DFT results

optB86b-vdW predicts that SnBrCl (space group Amm2) has an average volume per atom of 28.6 Å³/atom.

r²SCAN predicts that KAuBi (space group P63/mmc) has an average volume per atom of 34.1 Å³/atom.

HSE06 predicts that Li3BrCl2 (space group P-3m1) has a formation energy of -1.84 eV per atom.

r²SCAN predicts that NaVO2 (space group I41/a) has a net spin moment of 0.00 μB per atom.